First-principles data

| Compound | Symmetry | Case | Method | Remark | Result |
|---|---|---|---|---|---|
| CoNi2Cu2 | P-3m1 | (10-10) surface, 8.6 Å film | r2SCAN | - | net magnetic moment μ 0.66 Bohr magnetons per atom |
| Pt3Ag5 intermetallic | P4/mmm | cadmium atom occupying a silver lattice site (Cd_Ag) (site 2 of 3), 1-in-20 replacement | HSE06 | - | ΔE_sub -0.67 eV |
| strontium arsenide Sr5As3 | P6_3/mcm | - | rev-vdW-DF2 | - | electronic density of states near the Fermi level (within about 0.4 eV) 0.267 states/eV per atom |
| La6Cu3Zn10In2Ga9 | P2 | two solute atoms far from each other | r2SCAN | - | E(pair) − E(isolated defects) 0.221 eV |
| magnesium ruthenium iridium germanide MgRuIrGe | F-43m | lithium atom occupying a magnesium lattice site (Li_Mg), 1-in-8 replacement | PBEsol | - | electronic density of states near the Fermi level (within about 0.4 eV) 0.518 states/eV per atom |
| ScTaCr4 | F-43m | Hf substituting for Sc, 1 in 4 | r2SCAN | - | ΔE_sub -0.73 eV |
| LiF2H | R-3m | neutral H vacancy, 32-atom cell, from the pure elements | mBEEF | doubtful: it includes the strain energy of another functional's geometry | formation enthalpy 3.80 eV |
| HfTi2Al4 intermetallic | I4/mmm | - | rev-vdW-DF2 | - | electronic density of states near the Fermi level (within about 0.4 eV) 0.742 states/eV per atom |
| Sc5Ga2Sn intermetallic | Fmmm | - | r2SCAN | - | lattice parameter a 10.39 angstrom; b-axis length 10.39 angstrom; cell length c 12.83 angstrom |
| Y5Sc4Rh4 | I4/m | - | PET-OMat-S (machine-learned potential) | - | heat of formation -0.59 eV per atom |
| Pb4S7O | R3 | - | HSE06 | - | calculated VBM–CBM gap 0.00 eV |
| CoIn8 intermetallic | P31m | magnesium atom occupying an indium lattice site (Mg_In) (next to 9 In), 1-in-24 replacement | vdW-DF2 | doubtful: it includes the strain energy of another functional's geometry | ΔE_sub -0.32 eV |
| VFe4Al3 intermetallic | P4/mmm | - | PBEsol | - | electronic density of states near the Fermi level (within about 0.4 eV) 0.823 states/eV per atom; spin polarization near the Fermi level -42.28 %; maximum local spin moment 0.729 Bohr magnetons |
| nickel bismuth fluoride NiBiF5 | C2/c | tin atom occupying a bismuth lattice site (Sn_Bi), 1-in-4 replacement | HSE06 | not the ground state | calculated width of the largest electronic gap close to E_F 1.820 eV; calculated energy gap between occupied and unoccupied states 1.666 eV; net spin magnetisation per cell 7 Bohr magnetons; maximum local spin moment 1.793 Bohr magnetons |
| Cd2Pb2PAs3 | C2 | - | r2SCAN | - | polycrystalline shear modulus in the Voigt-Reuss-Hill approximation 22.09 GPa; Hill Young's modulus E_H 57.87 GPa; Poisson's ratio (Voigt–Reuss–Hill average) 0.310; polycrystalline longitudinal elastic wave velocity v_l 3.551 km s⁻¹; transverse wave speed c_T in a polycrystalline solid 1.865 km s⁻¹; θ_D^el 201.6 K |
| V3W3Mo intermetallic | P-1 | (0 1 0) surface plane, 12.6 Å thin film | PBEsol | - | work function Φ 4.17 eV |